formula	symmetry	method	transverse elastic wave velocity in the polycrystal [km/s]	Debye temperature from elastic constants [K]
B2NP	P3m1	HSEsol	8.110	1297
Rb2PbCd2Te4	C2/m	PBEsol	1.411	141.9
Sr3Ca3Pt3Ag2Au	C2	SevenNet-0 (machine-learned potential)	1.545	172.5
Pt2Mo-type MoNi2	Immm	r²SCAN	3.193	464.9
CdSSeTe2Zn3	Pm	PET-MAD-S 1.6 (machine-learned potential)	2.055	230.3
GeO8SiZn4	F-43m	MACE-MPA-0 (machine-learned potential)	3.325	507.6
MoWRh4Cu2 intermetallic	Cmmm	PET-MAD-S 1.6 (machine-learned potential)	2.648	369.8
Ca4S4SeSr2Te	C2	PET-MAD-S 1.6 (machine-learned potential)	3.112	343.7
AsOsSb	Pmn2_1	PBEsol	3.087	381.3
Ag4AsBa2Ca2P3	Cm	PBEsol	2.513	293.0
lanthanum gallium selenide LaGaSe2	P2_1	PBEsol	2.422	277.3
iron aluminum gallium boride Fe4AlGaB4	C2/m	SevenNet-l3i5 (machine-learned potential)	3.383	534.1
Ba2SrGa3 intermetallic	P-1	PBEsol	1.546	155.8
ordered Ga0.4Al0.6N	R3m	PBEsol	5.047	754.6
cesium cadmium mercury bromide Cs4CdHgBr2	Amm2	PET-MAD-S 1.6 (machine-learned potential)	1.106	98.46
Ta3Cu intermetallic	Cmmm	PBEsol	2.009	266.0